First-principles data

## Na2Co5Mo4O16Cl4 (space group P-1, #2)
r²SCAN+U results
bulk modulus K: 67 GPa